First-principles data

Compound & Space group & Case & Theory & Theoretical smallest direct gap [eV] \\
\hline
ordered AlP$_{0.8}$Sb$_{0.2}$(100) slab & I-4 & 13.3 Å slab & HSE06 & 1.661 \\